Computed values

## amorphous InGaZnO4 quenched at 3 K/ps, In atom (bonded to 6 O; to 5 O without the defect; 3.26 Å from the defect) at interstitial H (charge -1; as a hydroxyl; nearest metals Zn at 2.4 Å, Ga at 2.5 Å, In at 2.6 Å, In at 2.7 Å and Zn at 3.0 Å)
r²SCAN results
remark: such values missed their lab check, which had only other elements; a learned potential made the glass; it may ionize in a larger cell; metals trap two of the electrons, and in HSE06 such forms are almost never as stable as charge +1; includes a lasting rearrangement of the glass; the sign means little, as η is near 1
C_Q(¹¹⁵In): 121 MHz
electric field gradient asymmetry parameter: 0.94